DFT results

LDA run on Al7PAs6 in No. 160, neutral Al_As defect (site 4 of 6), periodic cell with 56 atoms (remark: doubtful) finished: net spin magnetisation per cell = 0.500 μB, maximum local spin moment = 0.171 μB
PBE+D3(BJ) run on Cu2AlGaSe4 in I-4, Bi substituting for Se, 1 in 16 (remark: doubtful) finished: net spin magnetisation per cell = 0.111 μB, maximum local spin moment = 0.051 μB
AM05 run on NaH2N in Fddd, C substituting for N, 1 in 8 finished: net spin magnetisation per cell = 0.999 μB, maximum local spin moment = 0.393 μB
r²SCAN run on ordered Sn0.75Si0.25O2 in No. 12, neutral V_Sn defect (site 2 of 2), periodic cell with 36 atoms finished: net spin magnetisation per cell = 4 μB, maximum local spin moment = 0.555 μB